orthorhombic CsRbAsBr₅ (Imm2, No. 44)
functional: GGA-PBEsol
ε_∞ (isotropic average): 3.566
zero-frequency electronic refractive index (directional average): 1.888

rhombohedral Mg₂Hg₂ZnSe₅ (R3m, No. 160)
functional: r²SCAN
ΔH_f: -0.83 eV per atom

Pb5S2Se3 (R-3m)
functional: GGA-PBEsol
stiffness matrix element C33: 80.24 GPa
stiffness matrix element C44: 49.07 GPa
Poisson's ratio (Hill): 0.265
polycrystalline longitudinal elastic wave velocity v_l: 3.463 km s⁻¹
speed of sound (shear waves, polycrystal): 1.958 km s⁻¹
elastic-constant Debye temperature T_D: 215.3 K

tetragonal Pt₅Ag₄ (I4/mmm, No. 139)
functional: GGA-PBEsol
near-Fermi-level density of states (DOS, window half-width ≈ 0.4 eV): 0.774 states/eV per atom
ω_max(Γ) of the simulation cell: 188.7 1/cm

orthorhombic Ba₄SiGeO₈ (Pmn2₁, No. 31), P = 16 GPa
functional: HSE06
unit-cell parameter a: 5.537 angstrom
lattice parameter b: 7.304 angstrom
lattice parameter c: 9.780 angstrom
D_calc: 6.532 g/cm³
mean nearest-neighbor separation: 1.920 angstrom
shortest Ge nearest-neighbour distance: 1.718 angstrom

CaZnSbH (R-3m)
functional: DD-r2SCANH
calculated energy band gap: 1.14 eV

rhombohedral Cd₄ZnSTe₄ (R3m, No. 160)
functional: r²SCAN
ΔH_f: -0.58 eV per atom

tetragonal CaMgSi₂Al (I-4m2, No. 119)
functional: GGA-PBEsol
ΔH_f: -0.29 eV per atom